First-principles data

At the optB88-vdW//rev-vdW-DF2 level, the reaction CH3C(CH3)CH3* → CH3C(CH2)CH3* + H* on Mo/N-terminated β-Mo2N(001) (remark: not checked against measurements) shows a reaction energy with each species adsorbed separately of -0.28 eV.
According to rev-vdW-DF2, Al(C₂H₅)₃* + IrF₆* → Al(C₂H₅)₃F* + IrF₅* on IrAl(110) (Al/Ir termination) (remark: this method missed its lab check; a bond is so stretched that an adsorbate may be little more than its pieces; the surface itself rearranges; the barrier may be far too high, as the path may not begin at the reactant's lowest pose; only an estimate, as no saddle converged) has a transition-state energy relative to the separately adsorbed reactants of 0.76 eV.
According to HISS, Si_In-H complex near the a-Al₂O₃/a-In₃GaZn₂O₈ interface (2.3 Å into the amorphous In3GaZn2O8 from interface 1) (remark: one site in one model; includes a wider rearrangement of the stack; not checked against measurements) has a binding energy of H relative to a free H atom (positive if bound), Fermi level at the VBM of amorphous In₃GaZn₂O₈ of 6.16 eV, a dissociation energy for release of a free H atom, EF at midgap of a-In₃GaZn₂O₈ of 4.57 eV and a binding energy with respect to atomic H (positive = exothermic binding) at EF = EC of amorphous In₃GaZn₂O₈ of 2.97 eV.
According to RPBE on rescaled rev-vdW-DF2 geometries, a layer of atomic F on the stepped Mo(321) surface (5.4 F atoms/nm²) (remark: the same calculation in rev-vdW-DF2 missed its lab check on pure metals) has a mean adsorption energy per F atom (F taken from gaseous HF minus ½ H2, negative if exothermic) of -1.66 eV.
At the PBE0-D3(BJ)//ωB97X-D3(BJ) level, the gas-phase dissociative electron attachment e⁻ + AuMe(PF3) → Au(PF3)⁻ + CH3 (remark: not checked against measurements) shows a 0 K thermochemical limit for the reaction of 1.24 eV.
At the r2SCAN level, a defect pair of a missing O atom and substitutional Sn on the Hf site in m-HfO₂ (charge +2, on the O site with 3 Hf at 2.04 to 2.14 Å) shows an O Bader charge averaged over 2 atoms located 3.5 Å from the center of the defect of -1.31 e, a q_Bader(O) for one atom 3.7 Å from the defect center of -1.35 e and a q_Bader(O) for one atom 5.1 Å from the defect center of -1.32 e.
According to r²SCAN with semicore states, a Ga atom (bonded to 4 O at 1.83 to 1.91 Å) in amorphous oxide with a metal composition of In:Ga:Zn = 5:1:6 (defect-free, quenched sample 1) (remark: such values missed their lab check; a learned potential made the glass) has a C_Q(⁷¹Ga) of 19.9 MHz.
At the HSE06 level, a defect pair of a missing Ga atom and substitutional Si on the Ga site in hexagonal GaN (charge 0, spin 1, about C1 symmetry, nucleus: N with 3 Ga at 1.91 to 1.93 Å, 3.6 Å from the atom with the most spin) (remark: the ground state is unsure) shows a p-projected spin magnetization within the atom's PAW sphere of 0.539 electrons.
According to r2SCAN, a Mo interstitial defect in α-Ga₂O₃ [R-3c] (remark: the spin is unsure; a lower state may be missing) has a number of unpaired spins in charge state +2 of 2 and an on-site magnetic moment of Mo in the +2 charge state, integrated over the PAW sphere of 1.75 Bohr magnetons.
According to rev-vdW-DF2, CoI₂* on Al/Co-terminated CoAl(110) has a minimum adsorbate–surface Co–Al distance of 2.32 Å, a shortest Co(adsorbate)–Co(surface) bond length of 2.62 Å, a minimum adsorbate–surface I–Co distance of 2.66 Å, a minimum adsorbate–surface I–Al distance of 3.12 Å and a d(Co–I) in the adsorbate of 2.53 Å.
At the rev-vdW-DF2 level, Ta_3/α-cristobalite SiO₂(101) with 4.9 single Si–OH groups per nm² (unreacted with the surface) (remark: the same calculation in r2SCAN+rVV10 missed its lab check; may include a change of the surface itself; a much lower form may have been missed; rests on an intact structure that is metastable against reacting with the surface; the heaped form may be barely stable, or a saddle) shows an energy of the heaped or upright form less the flat-lying form of 0.58 eV.
According to r²SCAN+rVV10//rev-vdW-DF2, the reaction cyclo[CH(SiCl3)CHCHCHCH]* → (Cp)* + SiCl3* on Si-terminated C49-TiSi2(021) (axes a < c < b) (remark: not checked against measurements) has a reaction energy with each species adsorbed separately of -0.14 eV.
At the r²SCAN+rVV10 level, the reaction H* + H* → H2(g) (recombinative desorption) at the two atoms of one dimer (Ge-H and Ge-H) on otherwise clean Ge(001)-2×1 under −3.0% in-plane strain (2.41 nm² cell) (remark: other bonds change too; the surface rearranged as it relaxed) shows a TS distance between the two H atoms that become bonded of 1.11 Å, a TS bond length of the shorter of the two Ge–H bonds that are cleaved of 1.69 Å, a R(Ge-H) in the transition-state geometry, longer of the two bonds broken of 2.01 Å and a νi(TS), lower bound of 1179 cm⁻¹.
According to PBEsol on HSE06 geometries, a defect pair of a H interstitial defect and substitutional P on the Si site in zincblende SiGe (an ordered alloy, charge +1, spin 1/2, about C3v symmetry, nucleus: Si with 4 Ge at 2.36 to 2.40 Å, 2.36 Å from the atom with the most spin, mean of 3 alike) (remark: this charge is never the stable one; the isotropic part lacks core polarization) has an isotropic ²⁹Si hyperfine parameter A_iso of 5.51 MHz and a b(²⁹Si) (A∥ = a + 2b) of -1.47 MHz.
At the r²SCAN with HSE06 band edges level, substitutional W on the Zr site in ZrO₂ [P4₂/nmc] (in the growth that favours it most, with chemical potentials relative to the elements of 0 eV for W and -4.86 eV for Zr) (remark: not checked against measurements) shows a defect formation energy of the -4 charge state for EF at the valence band edge of 21.02 eV and a defect formation energy E^f for a mid-gap Fermi level of -0.45 eV.
At the transition-state theory on rev-vdW-DF2//r²SCAN+rVV10 level, the reaction Ru(EtCp)2 → C14H17Ru* + H* (by C-H scission; Ru(EtCp)2 = bis(ethylcyclopentadienyl)ruthenium) at a full inhibitor layer of pyridine (bound by pyridine → pyridine*; 2.5 per nm²) on pristine Ru(0001) (1.57 nm² cell, gas at 10 Pa) (remark: not checked against measurements; assumes that the H is carried off; other bonds change too; the inhibitors move aside, over an unknown barrier; with estimated vibrations) shows a log10 of the net rate per site in s⁻¹ at 150 °C, ignoring competing reactions of -4.1, a log10 of the net rate per site in s⁻¹ at 250 °C, ignoring competing reactions of -3.6 and a log10 of the net rate per site in s⁻¹ at 350 °C, ignoring competing reactions of -3.3.